DFT results

pristine (111) facet of Rh, ordered monolayer of the alkyne C12H5F17 (R-C≡CH → RCC* + ½ H2, R = 1H,1H,2H,2H-perfluorodecyl), 2.3 molecules/nm², 1 per cell | optB88-vdW on rev-vdW-DF2 geometries (remark: not checked against measurements; noisy by about 0.05 eV) | bare-surface work function Φ$_0$ 5.47 eV
pristine (111) facet of Ir, ordered monolayer of the thiol C12H23F3S (R-SH → RS* + ½ H2, R = 12,12,12-trifluorododecyl), 4.49 molecules/nm², 2 per cell | BEEF-vdW on rev-vdW-DF2 geometries (remark: not checked against measurements) | bare-surface work function Φ$_0$ 5.72 eV
pristine (110) facet of Mo, ordered monolayer of the carboxylic acid C8H8O2 (R-COOH → RCOO* + ½ H2, R = benzyl), 3.58 molecules/nm², 1 per cell | BEEF-vdW on rev-vdW-DF2 geometries (remark: not checked against measurements) | bare-surface work function Φ$_0$ 4.79 eV
pristine (111) facet of Al, ordered monolayer of the carboxylic acid C7H6O2 (R-COOH → RCOO* + ½ H2, R = phenyl), 4.15 molecules/nm², 2 per cell | BEEF-vdW on rev-vdW-DF2 geometries (remark: not checked against measurements) | bare-surface work function Φ$_0$ 4.27 eV